Computed values

2H-aluminium nitride, C_N–Ca_Al, most favourable atomic arrangement for each defect charge by HSE (remark: not checked against measurements) → shift of the defect formation energy on -1.5% hydrostatic volume change, q = -1, Fermi level pinned at the valence band maximum 316 meV, shift of the defect formation energy on +1.5% hydrostatic volume change, q = -1, Fermi level pinned at the valence band maximum -312 meV, change in defect formation energy at -2% biaxial strain in the (001) plane for charge state -1, with the Fermi level at the VBM 983 meV, change in defect formation energy at +2% biaxial strain in the (001) plane for charge state -1, with the Fermi level at the VBM -1023 meV, ΔE_form (-1% strain, uniaxial stress ∥ [100], q = -1, EF at VBM, most stable orientation) 179 meV, ΔE_form (+1% strain, uniaxial stress ∥ [100], q = -1, EF at VBM, most stable orientation) -186 meV
cubic Sc2O3 in Ia-3, Mg on Sc's site next to Zr on Sc's site, in its lowest form at each charge by HSE (remark: not checked against measurements) → formation energy relative to the unstrained crystal at -1.5% hydrostatic volume strain, defect charge 0 -1 meV, formation energy relative to the unstrained crystal at +1.5% hydrostatic volume strain, defect charge 0 -2 meV, change in defect formation energy at -2% biaxial strain in the (001) plane, most favorable orientation, charge state 0 -10 meV, change in defect formation energy at +2% biaxial strain in the (001) plane, most favorable orientation, charge state 0 -16 meV, ΔE_form (-1% strain, uniaxial stress ∥ [110], q = 0, most stable orientation) -7 meV, ΔE_form (+1% strain, uniaxial stress ∥ [110], q = 0, most stable orientation) -7 meV
cubic ZnTe (zinc telluride) in F-43m, No. 216, V_Zn center, most favourable atomic arrangement for each defect charge by HSE (remark: not checked against measurements) → shift of the defect formation energy on -1.5% hydrostatic volume change, q = -2, Fermi level pinned at the valence band maximum -84 meV, shift of the defect formation energy on +1.5% hydrostatic volume change, q = -2, Fermi level pinned at the valence band maximum 69 meV, strain-induced change in formation energy of the defect in charge state -2 with the Fermi level at the valence band maximum, most favourable orientation, (001) biaxial strain of -2% -236 meV, strain-induced change in formation energy of the defect in charge state -2 with the Fermi level at the valence band maximum, most favourable orientation, (001) biaxial strain of +2% -123 meV, ΔE_form (-1% strain, uniaxial stress ∥ [110], q = -2, EF at VBM, most stable orientation) -122 meV, ΔE_form (+1% strain, uniaxial stress ∥ [110], q = -2, EF at VBM, most stable orientation) -29 meV
baddeleyite (zirconium oxide), Mg_Zr–Ti_Zr, most favourable atomic arrangement for each defect charge by HSE (remark: the pair may not be bound; the supercell may bias an open shell's anisotropy; not checked against measurements) → shift of the defect formation energy on -1.5% hydrostatic volume change, q = -3, Fermi level pinned at the valence band maximum 12 meV, shift of the defect formation energy on +1.5% hydrostatic volume change, q = -3, Fermi level pinned at the valence band maximum 32 meV, change in defect formation energy at -2% biaxial strain in the (001) plane for charge state -3, with the Fermi level at the VBM 237 meV, change in defect formation energy at +2% biaxial strain in the (001) plane for charge state -3, with the Fermi level at the VBM -152 meV, formation energy change ΔE_form at the VBM for defect charge -3 (uniaxial stress ∥ [100], -1% strain) 110 meV, formation energy change ΔE_form at the VBM for defect charge -3 (uniaxial stress ∥ [100], +1% strain) -105 meV
cubic MgO (magnesium monoxide) in Fm-3m, No. 225, vanadium incorporated on the Mg sublattice, most favourable atomic arrangement for each defect charge by HSE (remark: the supercell may bias an open shell's anisotropy; not checked against measurements) → shift of the defect formation energy on -1.5% hydrostatic volume change, q = +2, Fermi level pinned at the valence band maximum 28 meV, shift of the defect formation energy on +1.5% hydrostatic volume change, q = +2, Fermi level pinned at the valence band maximum -27 meV, strain-induced change in formation energy of the defect in charge state +2 with the Fermi level at the valence band maximum, most favourable orientation, (001) biaxial strain of -2% 130 meV, strain-induced change in formation energy of the defect in charge state +2 with the Fermi level at the valence band maximum, most favourable orientation, (001) biaxial strain of +2% -27 meV, ΔE_form (-1% strain, uniaxial stress ∥ [110], q = +2, EF at VBM, most stable orientation) 74 meV, ΔE_form (+1% strain, uniaxial stress ∥ [110], q = +2, EF at VBM, most stable orientation) 74 meV
cubic BN (boron nitride) in F-43m, No. 216, C_B–C_B, most favourable atomic arrangement for each defect charge by HSE (remark: not checked against measurements) → formation energy relative to the unstrained crystal at -1.5% hydrostatic volume strain, defect charge 0 89 meV, formation energy relative to the unstrained crystal at +1.5% hydrostatic volume strain, defect charge 0 -92 meV, change in defect formation energy at -2% biaxial strain in the (001) plane, most favorable orientation, charge state 0 13 meV, change in defect formation energy at +2% biaxial strain in the (001) plane, most favorable orientation, charge state 0 -282 meV, ΔE_form (-1% strain, uniaxial stress ∥ [110], q = 0, most stable orientation) -83 meV, ΔE_form (+1% strain, uniaxial stress ∥ [110], q = 0, most stable orientation) -100 meV
monoclinic hafnium dioxide in P21/c, No. 14, Si_Hf–Si_Hf, most favourable atomic arrangement for each defect charge by HSE (remark: the supercell may bias an open shell's anisotropy; not checked against measurements) → shift of the defect formation energy on -1.5% hydrostatic volume change, q = +1, Fermi level pinned at the valence band maximum -51 meV, shift of the defect formation energy on +1.5% hydrostatic volume change, q = +1, Fermi level pinned at the valence band maximum 4 meV, change in defect formation energy at +2% biaxial strain in the (001) plane for charge state +1, with the Fermi level at the VBM 24 meV, formation energy change ΔE_form at the VBM for defect charge +1 (uniaxial stress ∥ [100], -1% strain) -5 meV, formation energy change ΔE_form at the VBM for defect charge +1 (uniaxial stress ∥ [100], +1% strain) -17 meV
C-type yttrium(III) oxide, F_O–Ge_Y, most favourable atomic arrangement for each defect charge by HSE (remark: not checked against measurements) → formation energy relative to the unstrained crystal at -1.5% hydrostatic volume strain, defect charge 0 69 meV, formation energy relative to the unstrained crystal at +1.5% hydrostatic volume strain, defect charge 0 -78 meV, change in defect formation energy at -2% biaxial strain in the (001) plane, most favorable orientation, charge state 0 31 meV, change in defect formation energy at +2% biaxial strain in the (001) plane, most favorable orientation, charge state 0 -154 meV, ΔE_form (-1% strain, uniaxial stress ∥ [110], q = 0, most stable orientation) -1 meV, ΔE_form (+1% strain, uniaxial stress ∥ [110], q = 0, most stable orientation) -44 meV
diamond-cubic Ge in Fd-3m, P on Ge's site next to Sn on Ge's site, in its lowest form at each charge by HSE → shift of the defect formation energy on -1.5% hydrostatic volume change, q = +1, Fermi level pinned at the valence band maximum 48 meV, shift of the defect formation energy on +1.5% hydrostatic volume change, q = +1, Fermi level pinned at the valence band maximum -45 meV, change in defect formation energy at -2% biaxial strain in the (001) plane for charge state +1, with the Fermi level at the VBM 180 meV, change in defect formation energy at +2% biaxial strain in the (001) plane for charge state +1, with the Fermi level at the VBM 96 meV, formation energy change ΔE_form at the VBM for defect charge +1 (uniaxial stress ∥ [110], -1% strain) 88 meV, formation energy change ΔE_form at the VBM for defect charge +1 (uniaxial stress ∥ [110], +1% strain) 24 meV
β-trisilicon tetranitride, C_N–Ge_Si, most favourable atomic arrangement for each defect charge by HSE (remark: the supercell may bias an open shell's anisotropy; not checked against measurements) → formation energy relative to the unstrained crystal at -1.5% hydrostatic volume strain, defect charge 0 193 meV, formation energy relative to the unstrained crystal at +1.5% hydrostatic volume strain, defect charge 0 -189 meV, change in defect formation energy at -2% biaxial strain in the (001) plane for charge state 0 535 meV, change in defect formation energy at +2% biaxial strain in the (001) plane for charge state 0 -539 meV, ΔE_form (-1% strain, uniaxial stress ∥ [100], q = 0, most stable orientation) 66 meV, ΔE_form (+1% strain, uniaxial stress ∥ [100], q = 0, most stable orientation) -86 meV
zinc blende gallium monoarsenide in F-43m, No. 216, As_Ga–Zn_Ga, most favourable atomic arrangement for each defect charge by HSE → shift of the defect formation energy on -1.5% hydrostatic volume change, q = +1, Fermi level pinned at the valence band maximum 24 meV, shift of the defect formation energy on +1.5% hydrostatic volume change, q = +1, Fermi level pinned at the valence band maximum -25 meV, strain-induced change in formation energy of the defect in charge state +1 with the Fermi level at the valence band maximum, most favourable orientation, (001) biaxial strain of -2% 110 meV, strain-induced change in formation energy of the defect in charge state +1 with the Fermi level at the valence band maximum, most favourable orientation, (001) biaxial strain of +2% 91 meV, ΔE_form (-1% strain, uniaxial stress ∥ [110], q = +1, EF at VBM, most stable orientation) 67 meV, ΔE_form (+1% strain, uniaxial stress ∥ [110], q = +1, EF at VBM, most stable orientation) 24 meV
cubic C (carbon) in Fd-3m, No. 227, Be_C–Ge_C, most favourable atomic arrangement for each defect charge by HSE (remark: the pair may not be bound) → shift of the defect formation energy on -1.5% hydrostatic volume change, q = -2, Fermi level pinned at the valence band maximum 632 meV, shift of the defect formation energy on +1.5% hydrostatic volume change, q = -2, Fermi level pinned at the valence band maximum -623 meV, strain-induced change in formation energy of the defect in charge state -2 with the Fermi level at the valence band maximum, most favourable orientation, (001) biaxial strain of -2% 1195 meV, strain-induced change in formation energy of the defect in charge state -2 with the Fermi level at the valence band maximum, most favourable orientation, (001) biaxial strain of +2% -1966 meV, ΔE_form (-1% strain, uniaxial stress ∥ [110], q = -2, EF at VBM, most stable orientation) 249 meV, ΔE_form (+1% strain, uniaxial stress ∥ [110], q = -2, EF at VBM, most stable orientation) -502 meV
α-quartz silicon(IV) oxide in P3221, No. 154, C_O–N_O, most favourable atomic arrangement for each defect charge by HSE (remark: depends on the cell's size; not checked against measurements) → shift of the defect formation energy on -1.5% hydrostatic volume change, q = +1, Fermi level pinned at the valence band maximum -94 meV, shift of the defect formation energy on +1.5% hydrostatic volume change, q = +1, Fermi level pinned at the valence band maximum 109 meV, change in defect formation energy at -2% biaxial strain in the (001) plane for charge state +1, with the Fermi level at the VBM -278 meV, change in defect formation energy at +2% biaxial strain in the (001) plane for charge state +1, with the Fermi level at the VBM 374 meV, ΔE_form (-1% strain, uniaxial stress ∥ [100], q = +1, EF at VBM, most stable orientation) -139 meV, ΔE_form (+1% strain, uniaxial stress ∥ [100], q = +1, EF at VBM, most stable orientation) 13 meV
zinc blende gallium monophosphide in F-43m, No. 216, Cd_Ga–Si_Ga, most favourable atomic arrangement for each defect charge by HSE (remark: not checked against measurements) → formation energy relative to the unstrained crystal at -1.5% hydrostatic volume strain, defect charge 0 37 meV, formation energy relative to the unstrained crystal at +1.5% hydrostatic volume strain, defect charge 0 -37 meV, change in defect formation energy at -2% biaxial strain in the (001) plane, most favorable orientation, charge state 0 43 meV, change in defect formation energy at +2% biaxial strain in the (001) plane, most favorable orientation, charge state 0 -76 meV, ΔE_form (-1% strain, uniaxial stress ∥ [110], q = 0, most stable orientation) 10 meV, ΔE_form (+1% strain, uniaxial stress ∥ [110], q = 0, most stable orientation) -20 meV
α-Al2O3 in R-3c, Ge on Al's site next to Ge on Al's site, in its lowest form at each charge by HSE (remark: the pair may not be bound; not checked against measurements) → shift of the defect formation energy on -1.5% hydrostatic volume change, q = +2, Fermi level pinned at the valence band maximum 101 meV, shift of the defect formation energy on +1.5% hydrostatic volume change, q = +2, Fermi level pinned at the valence band maximum -95 meV, change in defect formation energy at -2% biaxial strain in the (001) plane for charge state +2, with the Fermi level at the VBM 336 meV, change in defect formation energy at +2% biaxial strain in the (001) plane for charge state +2, with the Fermi level at the VBM 117 meV, ΔE_form (-1% strain, uniaxial stress ∥ [100], q = +2, EF at VBM, most stable orientation) 59 meV, ΔE_form (+1% strain, uniaxial stress ∥ [100], q = +2, EF at VBM, most stable orientation) 20 meV
zircon-type hafnium(IV) silicate, Al_Si–H_i, most favourable atomic arrangement for each defect charge by HSE (remark: not checked against measurements) → formation energy relative to the unstrained crystal at -1.5% hydrostatic volume strain, defect charge 0 123 meV, formation energy relative to the unstrained crystal at +1.5% hydrostatic volume strain, defect charge 0 -121 meV, change in defect formation energy at -2% biaxial strain in the (001) plane for charge state 0 139 meV, change in defect formation energy at +2% biaxial strain in the (001) plane for charge state 0 -110 meV, ΔE_form (-1% strain, uniaxial stress ∥ [100], q = 0, most stable orientation) 0 meV, ΔE_form (+1% strain, uniaxial stress ∥ [100], q = 0, most stable orientation) -60 meV
diamond cubic elemental silicon, Ga_Si–Te_Si, most favourable atomic arrangement for each defect charge by HSE → formation energy relative to the unstrained crystal at -1.5% hydrostatic volume strain, defect charge 0 132 meV, formation energy relative to the unstrained crystal at +1.5% hydrostatic volume strain, defect charge 0 -131 meV, ΔE_form (-1% strain, uniaxial stress ∥ [110], q = 0, most stable orientation) 32 meV, ΔE_form (+1% strain, uniaxial stress ∥ [110], q = 0, most stable orientation) -84 meV
zinc blende indium monophosphide, P_In–S_P, most favourable atomic arrangement for each defect charge by HSE → shift of the defect formation energy on -1.5% hydrostatic volume change, q = +1, Fermi level pinned at the valence band maximum -41 meV, shift of the defect formation energy on +1.5% hydrostatic volume change, q = +1, Fermi level pinned at the valence band maximum 36 meV, strain-induced change in formation energy of the defect in charge state +1 with the Fermi level at the valence band maximum, most favourable orientation, (001) biaxial strain of -2% 1 meV, strain-induced change in formation energy of the defect in charge state +1 with the Fermi level at the valence band maximum, most favourable orientation, (001) biaxial strain of +2% 154 meV, ΔE_form (-1% strain, uniaxial stress ∥ [110], q = +1, EF at VBM, most stable orientation) -21 meV, ΔE_form (+1% strain, uniaxial stress ∥ [110], q = +1, EF at VBM, most stable orientation) -19 meV
monoclinic gallia, Cd_Ga center, most favourable atomic arrangement for each defect charge by HSE (remark: the supercell may bias an open shell's anisotropy; not checked against measurements) → formation energy relative to the unstrained crystal at -1.5% hydrostatic volume strain, defect charge 0 167 meV, formation energy relative to the unstrained crystal at +1.5% hydrostatic volume strain, defect charge 0 -168 meV, change in defect formation energy at -2% biaxial strain in the (001) plane for charge state 0 315 meV, change in defect formation energy at +2% biaxial strain in the (001) plane for charge state 0 -353 meV, ΔEf (q = 0) at -1% strain under uniaxial stress along [100] 36 meV, ΔEf (q = 0) at +1% strain under uniaxial stress along [100] -44 meV
cubic indium sesquioxide, N_O–Ti_In, most favourable atomic arrangement for each defect charge by HSE (remark: not checked against measurements) → shift of the defect formation energy on -1.5% hydrostatic volume change, q = +2, Fermi level pinned at the valence band maximum -46 meV, shift of the defect formation energy on +1.5% hydrostatic volume change, q = +2, Fermi level pinned at the valence band maximum 40 meV, strain-induced change in formation energy of the defect in charge state +2 with the Fermi level at the valence band maximum, most favourable orientation, (001) biaxial strain of -2% -103 meV, strain-induced change in formation energy of the defect in charge state +2 with the Fermi level at the valence band maximum, most favourable orientation, (001) biaxial strain of +2% 28 meV, ΔE_form (-1% strain, uniaxial stress ∥ [110], q = +2, EF at VBM, most stable orientation) -39 meV, ΔE_form (+1% strain, uniaxial stress ∥ [110], q = +2, EF at VBM, most stable orientation) -16 meV
rhombohedral LaAlO3 in R-3c, N on O's site next to a vacancy of O, in its lowest form at each charge by HSE (remark: rough, as the host's stress is far from linear; not checked against measurements) → shift of the defect formation energy on -1.5% hydrostatic volume change, q = +1, Fermi level pinned at the valence band maximum 24 meV, shift of the defect formation energy on +1.5% hydrostatic volume change, q = +1, Fermi level pinned at the valence band maximum -29 meV, change in defect formation energy at +2% biaxial strain in the (001) plane for charge state +1, with the Fermi level at the VBM 41 meV, ΔE_form (-1% strain, uniaxial stress ∥ [100], q = +1, EF at VBM, most stable orientation) 56 meV, ΔE_form (+1% strain, uniaxial stress ∥ [100], q = +1, EF at VBM, most stable orientation) -8 meV
wurtzite GaN in P63mc, Be on Ga's site next to Si on Ga's site, in its lowest form at each charge by HSE (remark: not checked against measurements) → formation energy relative to the unstrained crystal at -1.5% hydrostatic volume strain, defect charge 0 -238 meV, formation energy relative to the unstrained crystal at +1.5% hydrostatic volume strain, defect charge 0 226 meV, change in defect formation energy at -2% biaxial strain in the (001) plane for charge state 0 -538 meV, change in defect formation energy at +2% biaxial strain in the (001) plane for charge state 0 476 meV, ΔE_form (-1% strain, uniaxial stress ∥ [100], q = 0, most stable orientation) -89 meV, ΔE_form (+1% strain, uniaxial stress ∥ [100], q = 0, most stable orientation) 82 meV
zircon (ZrSiO4), La_Zr–P_Si, most favourable atomic arrangement for each defect charge by HSE (remark: not checked against measurements) → formation energy relative to the unstrained crystal at -1.5% hydrostatic volume strain, defect charge 0 333 meV, formation energy relative to the unstrained crystal at +1.5% hydrostatic volume strain, defect charge 0 -327 meV, change in defect formation energy at -2% biaxial strain in the (001) plane for charge state 0 705 meV, change in defect formation energy at +2% biaxial strain in the (001) plane for charge state 0 -645 meV, ΔE_form (-1% strain, uniaxial stress ∥ [100], q = 0, most stable orientation) 163 meV, ΔE_form (+1% strain, uniaxial stress ∥ [100], q = 0, most stable orientation) -163 meV
cubic boron monoarsenide, As_B–As_B, most favourable atomic arrangement for each defect charge by HSE (remark: not checked against measurements) → formation energy relative to the unstrained crystal at -1.5% hydrostatic volume strain, defect charge 0 459 meV, formation energy relative to the unstrained crystal at +1.5% hydrostatic volume strain, defect charge 0 -448 meV, ΔE_form (-1% strain, uniaxial stress ∥ [110], q = 0, most stable orientation) 111 meV, ΔE_form (+1% strain, uniaxial stress ∥ [110], q = 0, most stable orientation) -272 meV
rutile tin(IV) oxide, Ir_Sn center, most favourable atomic arrangement for each defect charge by HSE (remark: the supercell may bias an open shell's anisotropy; not checked against measurements) → shift of the defect formation energy on -1.5% hydrostatic volume change, q = +2, Fermi level pinned at the valence band maximum -94 meV, shift of the defect formation energy on +1.5% hydrostatic volume change, q = +2, Fermi level pinned at the valence band maximum 86 meV, change in defect formation energy at -2% biaxial strain in the (001) plane for charge state +2, with the Fermi level at the VBM -276 meV, change in defect formation energy at +2% biaxial strain in the (001) plane for charge state +2, with the Fermi level at the VBM 199 meV, formation energy change ΔE_form at the VBM for defect charge +2 (uniaxial stress ∥ [100], -1% strain) -31 meV, formation energy change ΔE_form at the VBM for defect charge +2 (uniaxial stress ∥ [100], +1% strain) 20 meV
HfZrO4 (hafnium zirconate) in Pc, No. 7, Mg_Hf–Ti_Hf, ordered alloy, lowest-energy configuration for each charge state by HSE (remark: not checked against measurements) → formation energy relative to the unstrained crystal at -1.5% hydrostatic volume strain, defect charge 0 -55 meV, formation energy relative to the unstrained crystal at +1.5% hydrostatic volume strain, defect charge 0 17 meV, change in defect formation energy at -2% biaxial strain in the (001) plane for charge state 0 -179 meV, change in defect formation energy at +2% biaxial strain in the (001) plane for charge state 0 -78 meV, ΔEf (q = 0) at -1% strain under uniaxial stress along [100] -22 meV, ΔEf (q = 0) at +1% strain under uniaxial stress along [100] -7 meV
α-calcium difluoride, V_Ca–F_i, most favourable atomic arrangement for each defect charge by HSE (remark: the supercell may bias an open shell's anisotropy; not checked against measurements) → shift of the defect formation energy on -1.5% hydrostatic volume change, q = -2, Fermi level pinned at the valence band maximum 175 meV, shift of the defect formation energy on +1.5% hydrostatic volume change, q = -2, Fermi level pinned at the valence band maximum -181 meV, strain-induced change in formation energy of the defect in charge state -2 with the Fermi level at the valence band maximum, most favourable orientation, (001) biaxial strain of -2% 186 meV, strain-induced change in formation energy of the defect in charge state -2 with the Fermi level at the valence band maximum, most favourable orientation, (001) biaxial strain of +2% -617 meV, ΔE_form (-1% strain, uniaxial stress ∥ [110], q = -2, EF at VBM, most stable orientation) 11 meV, ΔE_form (+1% strain, uniaxial stress ∥ [110], q = -2, EF at VBM, most stable orientation) -94 meV
4H-SiC in P63mc, N on C's site next to interstitial N, in its lowest form at each charge by HSE (remark: not checked against measurements) → formation energy relative to the unstrained crystal at -1.5% hydrostatic volume strain, defect charge 0 199 meV, formation energy relative to the unstrained crystal at +1.5% hydrostatic volume strain, defect charge 0 -192 meV, change in defect formation energy at -2% biaxial strain in the (001) plane for charge state 0 556 meV, change in defect formation energy at +2% biaxial strain in the (001) plane for charge state 0 -529 meV, ΔE_form (-1% strain, uniaxial stress ∥ [100], q = 0, most stable orientation) -28 meV, ΔE_form (+1% strain, uniaxial stress ∥ [100], q = 0, most stable orientation) -174 meV
argutite (germanium oxide), Ga_Ge–Ga_Ge, most favourable atomic arrangement for each defect charge by HSE (remark: the pair may not be bound; not checked against measurements) → shift of the defect formation energy on -1.5% hydrostatic volume change, q = -2, Fermi level pinned at the valence band maximum 170 meV, shift of the defect formation energy on +1.5% hydrostatic volume change, q = -2, Fermi level pinned at the valence band maximum -166 meV, change in defect formation energy at -2% biaxial strain in the (001) plane for charge state -2, with the Fermi level at the VBM 299 meV, change in defect formation energy at +2% biaxial strain in the (001) plane for charge state -2, with the Fermi level at the VBM -232 meV, formation energy change ΔE_form at the VBM for defect charge -2 (uniaxial stress ∥ [100], -1% strain) 49 meV, formation energy change ΔE_form at the VBM for defect charge -2 (uniaxial stress ∥ [100], +1% strain) -26 meV
wurtzite ZnO in P63mc, In on Zn's site next to a vacancy of O, in its lowest form at each charge by HSE (remark: the pair may not be bound; not checked against measurements) → shift of the defect formation energy on -1.5% hydrostatic volume change, q = +3, Fermi level pinned at the valence band maximum 351 meV, shift of the defect formation energy on +1.5% hydrostatic volume change, q = +3, Fermi level pinned at the valence band maximum -353 meV, change in defect formation energy at -2% biaxial strain in the (001) plane for charge state +3, with the Fermi level at the VBM 659 meV, change in defect formation energy at +2% biaxial strain in the (001) plane for charge state +3, with the Fermi level at the VBM -722 meV, ΔE_form (-1% strain, uniaxial stress ∥ [100], q = +3, EF at VBM, most stable orientation) 143 meV, ΔE_form (+1% strain, uniaxial stress ∥ [100], q = +3, EF at VBM, most stable orientation) -52 meV